DFT results

r²SCAN predicts that LiInTe2 (lithium indium ditelluride) (space group #160) has a formation energy of -0.72 eV/atom. SCAN gives an ultrathin sheet of HfTiSe2Te2 (+2.4% uniaxial strain in its plane, at right angles to a shortest lattice vector) a density of states within about 0.2 eV of the Fermi level of 0.182 states/eV per atom. LDA predicts that ScIn2GaO6 (space group R3) has a theoretical band gap of 2.57 eV. PBE gives CsBiF6 (caesium hexafluorobismuthate) (space group #148) (+3.6% shear strain between [1-100] and [0001]) (remark: doubtful: the differences between the cells may be largely numerical noise or rounding) a mean electron effective mass of 1.34 m_e. PBEsol gives Sn3SiO8 (space group #3) (+2% uniaxial strain along [100]) (remark: doubtful) a hole mass (harmonic mean over directions) of 2.204 m_e. PBE0 gives Cd7SSe2Te4 (space group #8) (+1.6% biaxial strain in the (001) plane) a theoretical band gap of 1.81 eV. PBE gives TaNbMo2 (space group #10) (remark: without LO-TO splitting) a highest zone-center phonon frequency of 234 cm-1. revPBE predicts that BaPbTiO4 (space group #107) (remark: doubtful) has a mean electron effective mass of 0.70 m_e. RPBE predicts that CsNa4 (space group Immm) (remark: doubtful) has a density of states at the Fermi level of 0.578 states/eV per atom. PW91 predicts that Li2VSe2 (space group #42) has a net magnetic moment of 0.60 μB/atom. MACE-MPA-0 (machine-learned potential) gives CoNi2Cu (space group #10) (-1.2% biaxial strain in the (010) plane) a volume of 11.0 Å³/atom. PBE predicts that BaMgC2O6 (space group R-3m) (+2.25% biaxial strain in the (10-10) plane) (remark: without LO-TO splitting) has a highest zone-center phonon frequency of 1415 cm-1. PBEsol predicts that LuNi2Si2 (space group I4/mmm) (-2% biaxial strain in the (001) plane) has a density of states within about 0.2 eV of the Fermi level of 0.676 states/eV per atom, an energy relative to the unstrained cell of 7.416 meV/atom and a mean in-plane stress, positive in tension of -4.034 GPa. PBE gives TiFeO3 (space group #63) (remark: doubtful: it includes the strain energy of another functional's geometry) a formation energy of -2.08 eV/atom. In the lab, TiFeO3 (ilmenite, R-3) shows a formation enthalpy of -1231.3 kJ/mol (298 K). PBE+D3(BJ) gives CuAsPCl (space group P3m1) a formation energy of -0.16 eV/atom. mBJ gives Pb3ZnSe4 (space group R-3m) a theoretical smallest direct gap of 0.844 eV. vdW-DF2 predicts that an ultrathin sheet of CdCl2 (cadmium dichloride) (+2% biaxial strain in its plane) has a theoretical band gap of 3.47 eV. PBE predicts that Be2YN2Cl (space group #187) has a lattice constant a of 3.124 Å, a lattice constant c of 8.431 Å, a density of 3.971 g/cm³, a mean distance to the nearest neighbour of 2.012 Å, a shortest distance from Y to its first shell of neighbours of 2.373 Å and a longest distance from Y to its first shell of neighbours of 2.373 Å. rev-vdW-DF2 gives NbOCl3 (niobium oxide trichloride) (space group #113) (remark: doubtful: the differences between the cells may be largely numerical noise or rounding) a mean electron effective mass of 7.07 m_e. PBE predicts that HfZrCN (space group P-6m2) (-3% biaxial strain in the (0001) plane) has a density of states at the Fermi level of 0.267 states/eV per atom, an energy relative to the unstrained cell of 41.96 meV/atom and a mean in-plane stress, positive in tension of -18.50 GPa. r²SCAN predicts that Hf5C3Si2 (space group #12) (at 3 GPa) has a volume of 14.7 Å³/atom. PET-OMat-S (machine-learned potential) predicts that CuCd3 (space group #221) has a formation energy of 0.09 eV/atom. PBE predicts that WTaCo6 (space group #187) (at 20 GPa) has a lattice constant a of 5.019 Å, a lattice constant c of 4.032 Å, a density of 13.56 g/cm³, a mean distance to the nearest neighbour of 2.432 Å and a mean distance from the Ta site to its 12 nearest neighbours of 2.518 Å. PBE gives Nb2CN (space group P4/mmm) (+4.5% uniaxial strain along [100]) a density of states within about 0.2 eV of the Fermi level of 0.467 states/eV per atom, a mean Fermi velocity of 7.516 10⁵ m/s, an energy relative to the unstrained cell of 26.10 meV/atom and a uniaxial stress, positive in tension of 15.42 GPa.